Simulation summary

crystal, symmetry, system, theory, result
hexagonal SrCuBi, P-6m2, "tin incorporated on the bismuth sublattice, 1 in every 8 substituted", r2SCAN+rVV10+SOC, substitution energy 0.3 eV
AuTlBr4, C2/m, "sheet, 2 layers", r2SCAN+rVV10, cleavage energy 0.2 J/m²
baddeleyite TiO2, -, "copper incorporated on the titanium sublattice, 1 in every 8 substituted", MACE-MPA-0+D3(BJ) (machine-learned potential), substitution energy 9.2 eV
orthorhombic Zr2Ag4Zn3, Fmmm, "(001) face, film thickness 20.1 Å", hybrid DFT (HSE06), calculated band gap 0.0 eV
monoclinic SrMg2Bi2, C2/m, "(100) face, film thickness 9.8 Å", WC, work function 4.0 eV
tetragonal Sc2CrIr5B2, P4/mbm, "gallium incorporated on the boron sublattice, 1 in every 8 substituted", HISS, net spin moment of the cell 11.8 μB; largest spin moment on one atom 3.113 μB
hexagonal LaPdP, P6_3/mmc, "(11-20) face, film thickness 4.2 Å", HISS, calculated smallest direct gap 1.363 eV
MgLa2Zn3Al4, P-4m2, -, hybrid DFT (HSE06), density of states within about 0.4 eV of the Fermi level 0.268 states/eV per atom